First-principles data

- rutile-phase TiO2 doped substitutionally with 1 Y in place of Ti and interstitially with 1 Li per 16 formula units, lowest-energy configuration found, relaxed to zero stress, space group P1, parent rutile axes with a ≤ b: PBEsol on r2SCAN+rVV10 geometries (remark: not checked against measurements; the rutile cell can't hold a distortion that may lower it) mean Born effective charge of O along a -2.88 e, mean Born effective charge of O along b -2.93 e, mean Born effective charge of O along c -3.56 e, mean Born effective charge of Li along a 1.14 e, mean Born effective charge of Li along b 1.15 e, mean Born effective charge of Li along c 1.03 e
- rock-salt-structured BaO with Ba-site Ca substitution (4 in 16 f.u.), P1, one SQS, σ_ij = 0, pseudocubic frame with a ≤ b ≤ c: PBEsol on r2SCAN+rVV10 geometries (remark: not checked against measurements) mean Born effective charge of O along a -2.66 e, mean Born effective charge of O along b -2.64 e, mean Born effective charge of O along c -2.65 e
- perovskite CaTiO3 where K substitutes for 2 Ca and Ta substitutes for 2 Ti, per 8 formula units, unstressed Cc phase, one quasi-random configuration, a ≤ b ≤ c in the pseudocubic frame: PBEsol on r2SCAN+rVV10 geometries (remark: not checked against measurements) mean Born effective charge of O along a -3.06 e, mean Born effective charge of O along b -3.06 e, mean Born effective charge of O along c -2.85 e
- periodic anatase TiO2/SnO2 (001) heterostructure, 2/1 cation monolayers per period, unstressed, I41/amd phase, axes as in the undistorted anatase cell, a ≤ b: PBEsol on r2SCAN+rVV10 geometries (remark: not checked against measurements) mean Born effective charge of O along a -2.81 e, mean Born effective charge of O along b -2.81 e, mean Born effective charge of O along c -2.55 e